Computed values

Within DFT-LDA, NbNiPd intermetallic in Pmmm (1/1 SL) is found to have a D(E) averaged from about 0.4 eV below to about 0.4 eV above EF of 0.685 states/eV per atom.

SrNiCuAu in Pc (2 + 2 superlattice) was studied in r²SCAN (remark: doubtful: the average over energy may be far from the value at the Fermi level itself, and can even change the other way), where its D(E) averaged from about 0.4 eV below to about 0.4 eV above EF equals 0.534 states/eV per atom.